optB88-vdW//rev-vdW-DF2 gives CH3NH2* dissociation into CH3NH* and H* on the Si-terminated C49-TiSi2(021) surface (a < c < b) (remark: not checked against measurements) a reaction energy (each species adsorbed separately) of -0.94 eV.

HSE06-D3(BJ)//r2SCAN+rVV10 gives the reaction O-H* + AlMe2(OiPr) → O-AlMe(OiPr)* + CH4 (AlMe2(OiPr) = isopropoxodimethylaluminium) on amorphous SiO2 with 4.1 OH per 100 Å² of surface (in-plane cell area 1.45 nm²) (remark: not checked against measurements; one patch of a glass that a learned potential made; the gaseous product is hardly bound there; the slab has a lower form) a reaction energy (from the separated reactants to the adsorbed products) of -2.33 eV.

RPBE//rev-vdW-DF2 gives the bond scission of adsorbed SiI3CH3 that gives CH3* and SiI3* on Si-terminated MoSi2(112) with the tetragonal crystal structure (remark: not checked against measurements) a reaction energy (each species adsorbed separately) of -1.24 eV.

r2SCAN+rVV10 predicts that the reaction RuO4 → RuO3* + O* at a full inhibitor layer of N,N-dimethylaniline (bound by PhNMe2 → C8H10N* + ½ H2; 1.9 per nm²) on clean (0001) surface of ruthenium (in-plane cell area 1.57 nm²) (remark: not checked against measurements; other bonds change too; the inhibitors move aside, over an unknown barrier) has a reaction energy (from the separated reactants to the adsorbed products) of -4.08 eV.